First-principles data

monoclinic Ge1 Mo2 Si5 W1 (space group Cm), uniaxial strain ∥ [010]: -3.6% by LAK → average DOS within approximately ±0.2 eV of the Fermi level 0.068 states/eV per atom
Sn3As4 (space group P-43m) by r2SCAN+SOC → V/N 28.1 Å³ per atom
monoclinic In1 N6 Sc5 (space group P2/m), +0.8% (001) biaxial strain by PBE → m_e* 0.29 m_e
hexagonal Fe4 Hf1 Ta1 (space group P63mc), -0.75% (0001) biaxial strain by PBE → cell length a 4.827 Å, c-axis lattice parameter 7.970 Å, density 12.04 g/cm^3, mean nearest-neighbour (NN) spacing 2.546 Å, shortest center-to-vertex distance in the Hf coordination polyhedron 2.831 Å, largest Hf–ligand distance in the first coordination shell 2.968 Å
tetragonal Al4 Ca1 Pb1 Se8 (space group P422) by revPBE → hole effective mass m_h* harmonically averaged over directions 1.090 m_e
rhombohedral ZnGeO3 (zinc metagermanate) (space group R-3), at the lattice parameters of ZnSnO3 by HSE06@PBE → calculated band gap E_g 2.32 eV
monoclinic Fe5 Ge2 Mn1 Sn2 (space group Cm) by RPBE (remark: doubtful: it includes the strain energy of another functional's geometry) → heat of formation -0.02 eV/atom
monoclinic O4 Ru1 Ta1 (space group P21/c) by PBE (remark: doubtful) → average DOS within approximately ±0.4 eV of the Fermi level 0.529 states/eV per atom, spin polarisation near the Fermi level -33.34 %